Calculated properties

Calculations on NiAs-type RhBi in P63/mmc (r2SCAN structure) with HSE06 + Boltzmann transport with a constant mean free path (remark: the same calculation in r2SCAN missed its lab check; the lattice has imaginary phonons at 295 K in one or more functionals; the mean Hall coefficient's sign depends on the scattering that is assumed) yield a low-field Hall coefficient R0 for H ∥ a at T = 295 K of 0.107 ×10⁻¹⁰ m³/C, an ordinary Hall coefficient R0 in the low-field limit (T = 295 K, H ∥ c, negative for electrons) of 0.528 ×10⁻¹⁰ m³/C and a low-field ordinary Hall constant at 295 K, averaged over field directions (positive if hole-like) of 0.248 ×10⁻¹⁰ m³/C.
With LAK + Boltzmann transport with a constant mean free path, we obtain for Y3Zn11 in Immm (r2SCAN structure, axes a < b < c) (remark: the same calculation in r2SCAN missed its lab check; a component's sign depends on the scattering that is assumed) a low-field Hall coefficient R0 for H ∥ a at T = 295 K of 5.04 ×10⁻¹⁰ m³/C, an ordinary Hall coefficient for B ∥ b and ωcτ ≪ 1 at 295 K (RH < 0 for electrons) of -0.219 ×10⁻¹⁰ m³/C, an ordinary Hall coefficient R0 in the low-field limit (T = 295 K, H ∥ c, negative for electrons) of 0.915 ×10⁻¹⁰ m³/C and a low-field ordinary Hall constant at 295 K, averaged over field directions (positive if hole-like) of 1.91 ×10⁻¹⁰ m³/C.
With LAK + Boltzmann transport with a constant mean free path, we obtain for Sn2RhCa in Cmcm, no. 63 (r²SCAN meta-GGA geometry, axes labelled b, c, a from longest to shortest) (remark: the same calculation in r2SCAN missed its lab check; a component's sign depends on the scattering that is assumed) a low-field Hall coefficient R0 for H ∥ a at T = 295 K of -0.333 ×10⁻¹⁰ m³/C, an ordinary Hall coefficient for B ∥ b and ωcτ ≪ 1 at 295 K (RH < 0 for electrons) of 6.98 ×10⁻¹⁰ m³/C, an ordinary Hall coefficient R0 in the low-field limit (T = 295 K, H ∥ c, negative for electrons) of 2.79 ×10⁻¹⁰ m³/C and a low-field ordinary Hall constant at 295 K, averaged over field directions (positive if hole-like) of 3.15 ×10⁻¹⁰ m³/C.
Calculations on Hf5GaSn3 in P63/mcm (r2SCAN structure) with LAK + Boltzmann transport with a constant mean free path (remark: the same calculation in r2SCAN missed its lab check; so anisotropic that a polycrystal's value can lie far from the mean) yield a low-field Hall coefficient R0 for H ∥ a at T = 295 K of -0.296 ×10⁻¹⁰ m³/C, an ordinary Hall coefficient R0 in the low-field limit (T = 295 K, H ∥ c, negative for electrons) of -4.86 ×10⁻¹⁰ m³/C and a low-field ordinary Hall constant at 295 K, averaged over field directions (positive if hole-like) of -1.82 ×10⁻¹⁰ m³/C.
With LAK + Boltzmann transport with a constant relaxation time, we obtain for Os2LaSi2 in I4/mmm, no. 139 (crystal structure from r2SCAN) (remark: the same calculation in r2SCAN missed its lab check on Hall coefficients for a constant mean free path; so anisotropic that a polycrystal's value can lie far from the mean) a low-field Hall coefficient R0 for H ∥ a at T = 295 K of 4.18 ×10⁻¹⁰ m³/C, an ordinary Hall coefficient R0 in the low-field limit (T = 295 K, H ∥ c, negative for electrons) of 3.67 ×10⁻¹⁰ m³/C and a low-field ordinary Hall constant at 295 K, averaged over field directions (positive if hole-like) of 4.01 ×10⁻¹⁰ m³/C.
With HSE06 + Boltzmann transport with a constant relaxation time, we obtain for Heusler Zn2AuCu (crystal structure from r2SCAN) (remark: the same calculation in r2SCAN missed its lab check on Hall coefficients for a constant mean free path; the lattice has imaginary phonons at 295 K in one or more functionals) a low-field Hall coefficient R0 at T = 295 K of 0.407 ×10⁻¹⁰ m³/C.
Calculations on B11 TiAu in P4/nmm (r2SCAN structure) with PBEsol + Boltzmann transport with a constant mean free path (remark: the same calculation in r2SCAN missed its lab check; so anisotropic that a polycrystal's value can lie far from the mean) yield a low-field Hall coefficient R0 for H ∥ a at T = 295 K of 0.486 ×10⁻¹⁰ m³/C, an ordinary Hall coefficient R0 in the low-field limit (T = 295 K, H ∥ c, negative for electrons) of 0.853 ×10⁻¹⁰ m³/C and a low-field ordinary Hall constant at 295 K, averaged over field directions (positive if hole-like) of 0.609 ×10⁻¹⁰ m³/C.
Calculations on IrTe2 in P-3m1 (r2SCAN structure) with PBEsol + Boltzmann transport with a constant relaxation time (remark: the same calculation in r2SCAN missed its lab check on Hall coefficients for a constant mean free path; without dispersion, so weakly bound layers or chains may lie too far apart; the mean Hall coefficient's sign depends on the scattering that is assumed) yield a low-field Hall coefficient R0 for H ∥ a at T = 295 K of -0.228 ×10⁻¹⁰ m³/C, an ordinary Hall coefficient R0 in the low-field limit (T = 295 K, H ∥ c, negative for electrons) of -0.292 ×10⁻¹⁰ m³/C and a low-field ordinary Hall constant at 295 K, averaged over field directions (positive if hole-like) of -0.249 ×10⁻¹⁰ m³/C.
Calculations on ScRhSi in Pnma (r2SCAN structure, axes b < a < c) with r2SCAN + Boltzmann transport with a constant mean free path (remark: this method missed its lab check; the mean Hall coefficient's sign depends on the scattering that is assumed; the bands' parts of the mean Hall coefficient nearly cancel, so unequal scattering could change even its sign) yield a low-field Hall coefficient R0 for H ∥ a at T = 295 K of 2.46 ×10⁻¹⁰ m³/C, an ordinary Hall coefficient for B ∥ b and ωcτ ≪ 1 at 295 K (RH < 0 for electrons) of 1.64 ×10⁻¹⁰ m³/C, an ordinary Hall coefficient R0 in the low-field limit (T = 295 K, H ∥ c, negative for electrons) of -6.12 ×10⁻¹⁰ m³/C and a low-field ordinary Hall constant at 295 K, averaged over field directions (positive if hole-like) of -0.672 ×10⁻¹⁰ m³/C.
With r2SCAN + SOC + Boltzmann transport with a constant relaxation time, we obtain for AlB2-type Ga2Ba (crystal structure from r2SCAN) (remark: the same calculation in r2SCAN missed its lab check on Hall coefficients for a constant mean free path; the mean Hall coefficient's sign depends on the scattering that is assumed; so anisotropic that a polycrystal's value can lie far from the mean) a low-field Hall coefficient R0 for H ∥ a at T = 295 K of -11.4 ×10⁻¹⁰ m³/C, an ordinary Hall coefficient R0 in the low-field limit (T = 295 K, H ∥ c, negative for electrons) of 37.5 ×10⁻¹⁰ m³/C and a low-field ordinary Hall constant at 295 K, averaged over field directions (positive if hole-like) of 4.90 ×10⁻¹⁰ m³/C.
With LAK + Boltzmann transport with a constant mean free path, we obtain for TaOsTe4 in Pmn21 (r2SCAN structure, axes a < b < c) (remark: the same calculation in r2SCAN missed its lab check; without dispersion, so weakly bound layers or chains may lie too far apart; so anisotropic that a polycrystal's value can lie far from the mean) a low-field Hall coefficient R0 for H ∥ a at T = 295 K of 57.1 ×10⁻¹⁰ m³/C, an ordinary Hall coefficient for B ∥ b and ωcτ ≪ 1 at 295 K (RH < 0 for electrons) of 17.8 ×10⁻¹⁰ m³/C, an ordinary Hall coefficient R0 in the low-field limit (T = 295 K, H ∥ c, negative for electrons) of 10.1 ×10⁻¹⁰ m³/C and a low-field ordinary Hall constant at 295 K, averaged over field directions (positive if hole-like) of 28.3 ×10⁻¹⁰ m³/C.
Calculations on Pd9Hf5P7 in Amm2, no. 38 (r²SCAN meta-GGA geometry, axes labelled b, c, a from longest to shortest) with HSE06 + Boltzmann transport with a constant mean free path (remark: the same calculation in r2SCAN missed its lab check; so anisotropic that a polycrystal's value can lie far from the mean) yield a low-field Hall coefficient R0 for H ∥ a at T = 295 K of -6.43 ×10⁻¹⁰ m³/C, an ordinary Hall coefficient for B ∥ b and ωcτ ≪ 1 at 295 K (RH < 0 for electrons) of 6.54 ×10⁻¹⁰ m³/C, an ordinary Hall coefficient R0 in the low-field limit (T = 295 K, H ∥ c, negative for electrons) of 1.50 ×10⁻¹⁰ m³/C and a low-field ordinary Hall constant at 295 K, averaged over field directions (positive if hole-like) of 0.535 ×10⁻¹⁰ m³/C.